Calculations on the HCl-assisted H2O2 oxidation of the Si-Si bond of the Si model cluster SiH(SiH3)2-SiH3 in aqueous solution (3 extra waters included explicitly, relative to the preassociated etchant at 1 M, single-step oxidation path) with ωB97M-V/SMD//B3LYP-D4 (remark: this method missed its lab check) yield a Gibbs energy of the transition state relative to the separated reactants (2 Si-O bonds form, Si-Si breaks, O-O breaks and 2 H transfers, 25 °C) of 142.0 kJ/mol.
With LC-ωPBE-D3(BJ)/SMD//B3LYP-D4, we obtain for the aqueous oxidation of the Si-H bond of Si(SiH3)3-H (a cluster model of silicon) by H2O2 with HF (3 extra waters included explicitly, relative to the preassociated etchant at 1 M, single-step oxidation path) (remark: this method missed its lab check) a Gibbs energy of the transition state relative to the separated reactants (Si-O forms, H-O forms, Si-H breaks, O-O breaks and 4 H transfers, 25 °C) of 164.2 kJ/mol.
With LC-ωPBE-D3(BJ)/SMD//B3LYP-D4, we obtain for peracetic acid oxidation of the Ge–Ge bond of the Ge model cluster GeH2(GeH3)–GeH3 in water (extra explicit H2O: 3, etchant: 1 mol/L, mechanism: one-step oxidation) (remark: this method missed its lab check) a Gibbs energy of the transition state relative to the separated reactants (2 Ge-O bonds form, Ge-Ge breaks, O-O breaks and H transfer, 25 °C) of 172.4 kJ/mol.
With PBE0-D3(BJ)/SMD//B3LYP-D4, we obtain for the aqueous cleavage of the In-O bond of In(OH)2(H2O)-OZn(OH)(H2O)2 (a cluster model of an oxide of In, Ga, Zn or Sn, such as IGZO or ITO) by water (microsolvated by 3 additional waters, hydrolysis in pure water) (remark: this method missed its lab check; includes the metal's uptake of water; the metal may hold too few waters; forms with a further bridge, which can be much lower, were left out) a Gibbs energy of the transition state relative to the separated reactants (In-O breaks, 25 °C) of 27.6 kJ/mol and a Gibbs energy of the product complex relative to the separated reactants (25 °C) of 4.0 kJ/mol.